Calculated properties

We ran RPBE//r²SCAN+rVV10 on the etch step (*O)2SiF2 + HF(g) + HF(g) → (*O)SiF3 + *OH + HF(g) (HF breaking the Si-O back bond, with a second HF as the proton's relay; once the site has reacted with 1 HF) on α-quartz SiO2(10-10) at 7.6 vicinal silanol groups/nm² (1.31 nm² cell) (remark: r2SCAN+rVV10 missed its lab check on barriers; a higher saddle may lie on the way) and found that its Ea (from the adsorbed state) is 2.70 eV, its barrier height relative to the separated reactants is 1.86 eV and its backward activation energy Ea,b (adsorbed products as reference) is 1.45 eV.
We ran r²SCAN+rVV10 on the reaction Si-H* + ZrCp(NMe2)3 → Si-Zr(C5H5)(NMe2)2* + HNMe2 (ligand exchange on a hydrogen-ended surface) on H-terminated Si0.5Ge0.5(100)-(2×1) with one H per dimer atom (1.22 nm² cell) (remark: not checked against measurements; a lower path may exist; one random arrangement of the alloy) and found that its Ea from the adsorbed state is 0.52 eV, its transition state energy with respect to the isolated reactants is -0.15 eV, its energy barrier of the reverse surface reaction, from adsorbed products is 0.57 eV and its max(Ej − Ei) over all states i and later states j of the reaction path, including the desorbed state is 0.52 eV.
We ran r²SCAN+rVV10 on the etch step (*Ge)3Ge• + BCl3(g) → (*Ge)3GeCl + BCl2(g) (the dangling bond taking Cl from BCl3) on Ge(111) surface with each topmost Ge atom bonded to one H atom (1.25 nm² cell) (remark: this method missed its lab check on barriers; a lower path may exist; a state is metallic, and so sensitive to the k-mesh; no saddle was found; semilocal DFT tends to lower or remove radicals' barriers) and found that its Ea (from the adsorbed state) is 1.84 eV and its max(E_later − E_earlier) over all pairs of states on the reaction pathway, desorption included is 1.84 eV.
We ran HSE06-D3(BJ)//r²SCAN+rVV10 on the reaction NH3(g) + C2H5* → NH2* + C2H6(g) (exchange with a surface group; the molecule's H atom bonds to the surface group's C atom, and the rest of the molecule stays on the surface) at a surface Al atom on AlN(10-10), otherwise clean (a neighbouring N bears H, 1.23 nm² cell) (remark: not checked against measurements) and found that its activation energy Ea measured from the adsorbed state is 1.65 eV, its ETS relative to the separated reactants is -0.39 eV and its reverse energy barrier from the product state before desorption is 1.11 eV.
When the reaction SiCl4(g) + H* → SiCl3* + HCl(g) (exchange with a surface group; the two bonds swap partners) at a surface Si atom on H/Si(001)-(2×1) (2.36 nm² cell) is calculated with ωB97M-V//r²SCAN+rVV10 (remark: not checked against measurements), the Ea from the adsorbed state is 2.20 eV, the transition state energy with respect to the isolated reactants is 1.81 eV, the energy barrier of the reverse surface reaction, from adsorbed products is 1.57 eV and the max(Ej − Ei) over all states i and later states j of the reaction path, including the desorbed state is 2.20 eV.
We ran HSE06-D3(BJ)//r²SCAN+rVV10 on the etch step (*N)2Si(OH)2 + H2O(g) → (*N)Si(OH)3 + *NH (H2O breaking the Si-N back bond; once the site has reacted with 1 H2O; the site also has a dative bond to *NH2) on β-Si3N4(0001) with a mixed termination of 6.0 OH nm⁻² and 6.0 NH nm⁻² (1.50 nm² cell) (remark: r2SCAN+rVV10 missed its lab check on barriers; a higher saddle may lie on the way; includes the relief of any strain from the step before; the surface is metastable, as it has a lower form) and found that its Ea (from the adsorbed state) is 1.31 eV and its barrier height relative to the separated reactants is 0.57 eV.
We ran HSE06-D3(BJ)//r²SCAN+rVV10 on the etch step *SnF2 + HCl(g) → *SnF2-Cl + H (on 1 O) (HCl splitting its H-Cl bond) on rutile SnO2(110) fluorinated to 4.7 terminal F and 4.7 bridging F per nm² (at a site with one Sn that starts bonded to O at 2.02, O at 2.02, O at 2.03, O at 2.03, F at 2.08 and F at 2.08 Å, 1.29 nm² cell) (remark: not checked against measurements; may be too low, as electrons may enter the slab's coarsely sampled conduction band; sensitive to the slab's thickness) and found that its Ea (from the adsorbed state) is 1.39 eV and its overall activation energy (maximum energy increase from any state to any subsequent state) is 1.39 eV.
We ran HSE06-D3(BJ)//r²SCAN+rVV10 on the reaction NH3(g) → NH2* + H* (dissociative adsorption) at two bonded surface atoms (bare C and bare C) on otherwise H-covered diamond(110) (1.07 nm² cell) (remark: r2SCAN+rVV10 missed its lab check on barriers) and found that its Ea from the adsorbed state is 1.16 eV, its transition state energy with respect to the isolated reactants is 0.92 eV and its reverse activation barrier Ea(rev) is 3.06 eV.
We ran RPBE//r²SCAN+rVV10 on the reaction O-Al(OiPr)2* + H2O → O-Al(OH)(OiPr)* + iPrOH (co-reactant's ligand exchange; following O-H* + Al(OiPr)3 → O-Al(OiPr)2* + iPrOH; the grafted Al is bonded to one O and two OH of the surface) on α-phase Al2O3(0001) surface after hydroxylation, with an areal density of bridging OH of 15.3 nm⁻² (1.37 nm² cell) (remark: r2SCAN+rVV10 missed its lab check on barriers) and found that its Ea from the adsorbed state is 0.36 eV, its transition state energy with respect to the isolated reactants is 0.23 eV, its energy barrier of the reverse surface reaction, from adsorbed products is 0.12 eV and its max(Ej − Ei) over all states i and later states j of the reaction path, including the desorbed state is 0.36 eV.
We ran ωB97M-V//r²SCAN+rVV10 on the ligand transfer F* + TiCl4 → Cl* + TiFCl3, which hands Cl to a top Zr atom (originally bonded to 6 F; already with 2 Cl in place of as many F) on β-ZrF4(100) (1.54 nm² cell) (remark: r2SCAN+rVV10 missed its lab check on barriers; a higher saddle may lie on the way; other bonds change too; the barrier may be largely the molecule's release from another site; the saddle may be that of another motion) and found that its Ea from the adsorbed state is 0.30 eV, its TS energy relative to separated reactants is -0.54 eV, its reverse activation energy from an intermediate is 0.39 eV and its largest cumulative energy rise from any state to a later one on the reaction and desorption pathway is 1.15 eV.
When the reaction NH3(g) + CH3* → NH2* + CH4(g) (exchange with a surface group; the molecule's H atom bonds to the surface group's C atom, and the rest of the molecule stays on the surface) at a surface Ga atom on biaxially strained (+3.0%) GaN(0001) with H termination outside the reaction site (H on three top atoms in four, a neighbouring Ga bears H, 1.11 nm² cell) is calculated with RPBE//r²SCAN+rVV10 (remark: not checked against measurements), the Ea from the adsorbed state is 1.50 eV, the transition state energy with respect to the isolated reactants is 0.37 eV and the energy barrier of the reverse surface reaction, from adsorbed products is 0.42 eV.